Calculated properties

crystal, symmetry, system, method, remark, formation energy from the elements [eV/atom], observed
triclinic Pd5Pt3Se8, P1, -, PBEsol, -, -0.31, -
monoclinic BaSrTiPbO6, Cm, -, PBE, -, -2.38, -
monoclinic WSSe, Cm, "2D sheet, 1-layer-thick film", LDA, doubtful: it includes the strain energy of another functional's geometry, -0.77, -
monoclinic ordered Sn0.5Ge0.5O2, Pc, -, PBEsol, -, -1.50, -
orthorhombic ordered W0.5Mo0.5Te2, Pmmn, -, PBE, doubtful: it includes the strain energy of another functional's geometry, -0.11, -
monoclinic Cd2SbPS6, Cm, "2D sheet, 1-layer-thick film", PET-MAD-S 1.6+D3(BJ) (machine-learned potential), -, -0.42, -
monoclinic Tl3AlGa2Se5Te, Cm, -, PBE+D4, -, -0.37, -
orthorhombic ordered Cd0.75Zn0.25Se, Amm2, -, PBEsol, -, -0.57, -
beta-Ga2O3, C2/m, -, PBE, doubtful: it includes the strain energy of another functional's geometry, -1.73, "formation enthalpy -1089.1 kJ/mol (β, monoclinic)"
triclinic Cd8Zn4SeS7Te4, P1, -, revPBE+D3(BJ), doubtful: it includes the strain energy of another functional's geometry, -0.55, -
orthorhombic TiVSi4, Amm2, -, LDA, -, -0.52, -
orthorhombic ZrTi2Ta2N5, Immm, -, PBE, -, -1.39, -
CrNi2S4, Fd-3m, -, SevenNet-l3i5 (machine-learned potential), -, -0.37, -
Tl3AsSe2S, Cm, -, PBEsol, -, -0.27, -
3R-niobium disulfide, -, -, rVV10, -, -1.17, NbS2 (phase not stated): formation enthalpy -356 kJ/mol (298.15 K)
beta-zinc pyrovanadate, C2/m, -, PBEsol, -, -2.08, -
rhombohedral La3FeO6, R3, -, PBEsol, -, -2.79, -
Zr2CSi, Pmc21, -, PBE, doubtful: it includes the strain energy of another functional's geometry, -0.46, -
monoclinic W2Mo2Se7Te, Pm, "2D sheet, 1-layer-thick film", LDA, doubtful: it includes the strain energy of another functional's geometry, -0.55, -
rhombohedral AlB4As5, R3m, -, PET-OMat-S (machine-learned potential), -, 0.04, -
rhombohedral Bi2SSeTe, R3m, "2D sheet, 1-layer-thick film", PBE+D3(BJ), -, -0.25, -
tetragonal MoGeSi, I4mm, -, PBEsol, -, -0.40, -
monoclinic SnHf3O8, P2, -, r2SCAN, -, -3.39, -
orthorhombic Ni4HfZrSi4, Cmmm, -, PBEsol, -, -0.87, -